1. ordered CuIn0.5Al0.5Se1.5S0.5 (P1): r2SCAN meta-GGA (remark: signs depend on the cell's orientation) piezoelectric stress coefficient (e11) 0.05 C/m², piezoelectric stress coefficient (e12) 0.06 C/m², piezoelectric stress coefficient (e13) 0.04 C/m², piezoelectric stress coefficient (e14) 0.11 C/m², piezoelectric stress coefficient (e15) -0.01 C/m², piezoelectric stress coefficient (e16) 0.02 C/m²
2. CaZnSiO4·H2O (Cc): r2SCAN meta-GGA (remark: signs depend on the cell's orientation) piezoelectric stress coefficient (e31) 0.12 C/m², piezoelectric stress coefficient (e32) -0.09 C/m², piezoelectric stress coefficient (e33) 0.37 C/m², piezoelectric stress coefficient (e35) -0.06 C/m²
3. GeO (Pmn21): r2SCAN+rVV10 and r2SCAN (remark: signs depend on the cell's orientation) piezoelectric stress coefficient (e15) 0.61 C/m², piezoelectric stress coefficient (e24) -0.11 C/m², piezoelectric stress coefficient (e31) 0.84 C/m², piezoelectric stress coefficient (e32) 0.01 C/m², piezoelectric stress coefficient (e33) 0.14 C/m²
4. Cu2In2SiS6 (Cc): r2SCAN meta-GGA (remark: signs depend on the cell's orientation) piezoelectric stress coefficient (e11) -0.26 C/m², piezoelectric stress coefficient (e12) -0.18 C/m², piezoelectric stress coefficient (e13) -0.05 C/m², piezoelectric stress coefficient (e15) 0.04 C/m², piezoelectric stress coefficient (e24) 0.22 C/m², piezoelectric stress coefficient (e26) -0.21 C/m²
5. KPrP4O12 (P21): r2SCAN meta-GGA (remark: signs depend on the cell's orientation) piezoelectric stress coefficient (e34) -0.08 C/m², piezoelectric stress coefficient (e36) -0.04 C/m²
6. Bi2CuMnO6 (C2): r2SCAN+U and HSE06 (remark: signs depend on the cell's orientation) piezoelectric stress coefficient (e34) -0.96 C/m², piezoelectric stress coefficient (e36) -0.04 C/m²
7. aluminate sodalite Ca4Al6O12Te: r2SCAN meta-GGA (remark: signs depend on the cell's orientation) piezoelectric stress coefficient (e14) 0.55 C/m²
8. ScTaO4 (Pnc2): r2SCAN meta-GGA (remark: signs depend on the cell's orientation) piezoelectric stress coefficient (e15) 0.43 C/m², piezoelectric stress coefficient (e24) 2.27 C/m², piezoelectric stress coefficient (e31) -0.01 C/m², piezoelectric stress coefficient (e32) 0.82 C/m², piezoelectric stress coefficient (e33) 1.34 C/m²
9. BaYMgNbO6 (P1): r2SCAN meta-GGA (remark: signs depend on the cell's orientation) piezoelectric stress coefficient (e11) -0.18 C/m², piezoelectric stress coefficient (e12) -0.09 C/m², piezoelectric stress coefficient (e13) -0.10 C/m², piezoelectric stress coefficient (e14) 0.05 C/m², piezoelectric stress coefficient (e15) 0.06 C/m², piezoelectric stress coefficient (e16) -0.12 C/m²
10. ordered Mg0.5Cd0.5S (Cm): r2SCAN meta-GGA (remark: signs depend on the cell's orientation) piezoelectric stress coefficient (e11) -0.32 C/m², piezoelectric stress coefficient (e12) 0.14 C/m², piezoelectric stress coefficient (e13) 0.18 C/m², piezoelectric stress coefficient (e15) -0.12 C/m², piezoelectric stress coefficient (e24) 0.26 C/m², piezoelectric stress coefficient (e26) 0.13 C/m²
11. Ca4ZnCoSi4O14 (P-4): r2SCAN+U and HSE06 (remark: signs depend on the cell's orientation) piezoelectric stress coefficient (e14) -0.15 C/m², piezoelectric stress coefficient (e15) -0.04 C/m², piezoelectric stress coefficient (e31) 0.02 C/m², piezoelectric stress coefficient (e36) 0.11 C/m²
12. FeOF (Pmn21): r2SCAN+U and HSE06 (remark: signs depend on the cell's orientation) piezoelectric stress coefficient (e15) -0.66 C/m², piezoelectric stress coefficient (e24) 0.59 C/m², piezoelectric stress coefficient (e31) -0.69 C/m², piezoelectric stress coefficient (e32) 0.56 C/m², piezoelectric stress coefficient (e33) 0.70 C/m²
13. Ga2Te2Se (Cc): r2SCAN+rVV10 and r2SCAN (remark: signs depend on the cell's orientation) piezoelectric stress coefficient (e31) 0.02 C/m², piezoelectric stress coefficient (e32) 0.11 C/m², piezoelectric stress coefficient (e33) 0.17 C/m², piezoelectric stress coefficient (e35) -0.06 C/m²
14. MgS (R3m): r2SCAN meta-GGA (remark: signs depend on the cell's orientation) piezoelectric stress coefficient (e15) -0.18 C/m², piezoelectric stress coefficient (e22) -0.08 C/m², piezoelectric stress coefficient (e31) -0.20 C/m², piezoelectric stress coefficient (e33) 0.43 C/m²
15. Sr3Al3NbSi2O14 (P321): r2SCAN meta-GGA (remark: signs depend on the cell's orientation) piezoelectric stress coefficient (e11) -0.44 C/m², piezoelectric stress coefficient (e14) 0.02 C/m²
16. chalcopyrite ZnSiN2: r2SCAN meta-GGA (remark: signs depend on the cell's orientation) piezoelectric stress coefficient (e14) 0.44 C/m², piezoelectric stress coefficient (e36) 0.30 C/m²
17. Ag2GeSe2S (Cmc21): r2SCAN+rVV10 and r2SCAN (remark: signs depend on the cell's orientation) piezoelectric stress coefficient (e15) -0.20 C/m², piezoelectric stress coefficient (e24) -0.10 C/m², piezoelectric stress coefficient (e31) -0.17 C/m², piezoelectric stress coefficient (e32) -0.24 C/m², piezoelectric stress coefficient (e33) -0.09 C/m²
18. Cu2SiTe3 (Cc): r2SCAN+rVV10 and r2SCAN (remark: signs depend on the cell's orientation) piezoelectric stress coefficient (e31) -0.04 C/m², piezoelectric stress coefficient (e32) -0.06 C/m², piezoelectric stress coefficient (e33) 0.24 C/m², piezoelectric stress coefficient (e35) -0.01 C/m²
19. ordered Cd0.5Zn0.5Se0.5S0.5 (P3m1): r2SCAN meta-GGA (remark: signs depend on the cell's orientation) piezoelectric stress coefficient (e15) 0.14 C/m², piezoelectric stress coefficient (e22) 0.16 C/m², piezoelectric stress coefficient (e31) 0.17 C/m², piezoelectric stress coefficient (e33) -0.24 C/m²
20. Al2SeS2 (I41md): r2SCAN+rVV10 and r2SCAN (remark: signs depend on the cell's orientation) piezoelectric stress coefficient (e15) -0.13 C/m², piezoelectric stress coefficient (e31) -0.16 C/m², piezoelectric stress coefficient (e33) 0.08 C/m²
21. CaBiO3 (R3): r2SCAN meta-GGA (remark: signs depend on the cell's orientation) piezoelectric stress coefficient (e11) -0.32 C/m², piezoelectric stress coefficient (e14) 0.30 C/m², piezoelectric stress coefficient (e15) 0.04 C/m², piezoelectric stress coefficient (e22) 0.53 C/m², piezoelectric stress coefficient (e31) 0.51 C/m², piezoelectric stress coefficient (e33) 0.61 C/m²
22. TeS (P1): r2SCAN+rVV10 and r2SCAN (remark: signs depend on the cell's orientation) piezoelectric stress coefficient (e11) -1.41 C/m², piezoelectric stress coefficient (e12) 0.31 C/m², piezoelectric stress coefficient (e13) -0.34 C/m², piezoelectric stress coefficient (e14) -0.23 C/m², piezoelectric stress coefficient (e15) 0.12 C/m², piezoelectric stress coefficient (e16) 0.15 C/m²
23. ordered Mg0.125Zn0.875Se (F-43m): r2SCAN meta-GGA (remark: signs depend on the cell's orientation) piezoelectric stress coefficient (e14) 0.03 C/m²
24. NbP2S6 (P1): r2SCAN+rVV10 and HSE06 (remark: signs depend on the cell's orientation) piezoelectric stress coefficient (e21) -0.03 C/m², piezoelectric stress coefficient (e22) 0.12 C/m², piezoelectric stress coefficient (e23) 0.04 C/m², piezoelectric stress coefficient (e24) 0.04 C/m², piezoelectric stress coefficient (e25) -0.06 C/m², piezoelectric stress coefficient (e26) 0.03 C/m²
25. Sr2YCu2AlO7 (Ima2): r2SCAN and HSE06 (remark: signs depend on the cell's orientation) piezoelectric stress coefficient (e15) 0.17 C/m², piezoelectric stress coefficient (e24) 0.05 C/m², piezoelectric stress coefficient (e31) 0.25 C/m², piezoelectric stress coefficient (e32) -0.11 C/m², piezoelectric stress coefficient (e33) -0.59 C/m²
26. BeS (R3m): r2SCAN meta-GGA (remark: signs depend on the cell's orientation) piezoelectric stress coefficient (e15) 0.13 C/m², piezoelectric stress coefficient (e22) -0.15 C/m², piezoelectric stress coefficient (e31) 0.13 C/m², piezoelectric stress coefficient (e33) -0.28 C/m²
27. doubly ordered perovskite NaYNiWO6: r2SCAN+U and HSE06 (remark: signs depend on the cell's orientation) piezoelectric stress coefficient (e14) 0.05 C/m², piezoelectric stress coefficient (e16) 0.22 C/m², piezoelectric stress coefficient (e21) 0.52 C/m², piezoelectric stress coefficient (e22) 0.47 C/m², piezoelectric stress coefficient (e23) 0.38 C/m², piezoelectric stress coefficient (e25) -0.17 C/m²
28. ordered Mg0.5Cd0.5Te (R3m): r2SCAN+rVV10 and r2SCAN (remark: signs depend on the cell's orientation) piezoelectric stress coefficient (e15) 0.06 C/m², piezoelectric stress coefficient (e22) 0.10 C/m², piezoelectric stress coefficient (e31) 0.07 C/m², piezoelectric stress coefficient (e33) -0.16 C/m²
29. Cd(OH)2 (Cm): r2SCAN meta-GGA (remark: signs depend on the cell's orientation) piezoelectric stress coefficient (e31) 0.15 C/m², piezoelectric stress coefficient (e32) -0.26 C/m², piezoelectric stress coefficient (e33) -0.39 C/m², piezoelectric stress coefficient (e35) -0.32 C/m²
30. MgTiSiO5 (Cc): r2SCAN meta-GGA (remark: signs depend on the cell's orientation) piezoelectric stress coefficient (e11) -0.83 C/m², piezoelectric stress coefficient (e12) -0.25 C/m², piezoelectric stress coefficient (e13) 2.65 C/m², piezoelectric stress coefficient (e15) -1.42 C/m², piezoelectric stress coefficient (e24) -0.20 C/m², piezoelectric stress coefficient (e26) -0.13 C/m²
31. Lu3Y5O12 (P1): r2SCAN meta-GGA (remark: signs depend on the cell's orientation) piezoelectric stress coefficient (e11) 0.01 C/m², piezoelectric stress coefficient (e12) -0.01 C/m², piezoelectric stress coefficient (e13) 0.00 C/m², piezoelectric stress coefficient (e14) 0.00 C/m², piezoelectric stress coefficient (e15) 0.00 C/m², piezoelectric stress coefficient (e16) 0.00 C/m²
32. ZnH4C4O4 (C2): r2SCAN meta-GGA (remark: signs depend on the cell's orientation) piezoelectric stress coefficient (e14) 0.00 C/m², piezoelectric stress coefficient (e16) 0.33 C/m², piezoelectric stress coefficient (e21) 0.22 C/m², piezoelectric stress coefficient (e22) 0.20 C/m², piezoelectric stress coefficient (e23) 0.08 C/m², piezoelectric stress coefficient (e25) 0.07 C/m²